DFT results

According to LDA, Nb₂PtZr (space group Ama2) (remark: doubtful: it includes the strain energy of another functional's geometry) has an energy of mixing from Nb3Pt and Zr3Pt in the Pm-3n structure of -9.002 meV/atom.